DFT results

[r²SCAN] Hf on amorphous HfSiO4 (remark: a learned potential made the glass): workfunction of the detached gate metal = 3.421 eV, unrelaxed work of separation = 2.792 J/m^2
[r2SCAN+rVV10] cubic Si (100) deposited on orthorhombic ZnGeN2 (010): work of separation W_sep = 2.88 J/m^2, d_min (film–substrate) = 1.78 angstrom, interfacial dipole energy = 0.63 eV